First-principles data

compound & symmetry & theory & result \\
\hline
CeO$_{4}$Th & P4/mmm & the Bethe-Salpeter equation (on r2SCAN's bands) & binding energy of the lowest singlet exciton by the Bethe-Salpeter equation 0.484 eV; height of the first bright exciton above the lowest singlet 96 meV; total oscillator strength of the first bright exciton 0.60 per nm³; best-polarised oscillator strength of the first bright exciton 0.9 per nm³; height of the lowest singlet exciton above the lowest triplet 14.2 meV \\
mercuric amidochloride (Hg(NH$_{2}$)Cl) & Pmma & the Bethe-Salpeter equation (on r2SCAN's bands) & binding energy of the lowest singlet exciton by the Bethe-Salpeter equation 0.491 eV; separation of the lowest singlet from the first that isn't dark 389 meV \\
Br$_{6}$Ca$_{2}$Ru & P$\bar{3}$1m & the Bethe-Salpeter equation (on r2SCAN's bands) & binding energy of the lowest singlet exciton by the Bethe-Salpeter equation 1.758 eV; height of the lowest singlet exciton above the lowest triplet 469.0 meV \\
sinoite (disilicon dinitride oxide) & - & the Bethe-Salpeter equation (on r2SCAN's bands) & binding energy of the lowest singlet exciton by the Bethe-Salpeter equation 0.563 eV; separation of the lowest singlet from the first that isn't dark 0.000 meV; height of the lowest singlet exciton above the lowest triplet 124.3 meV \\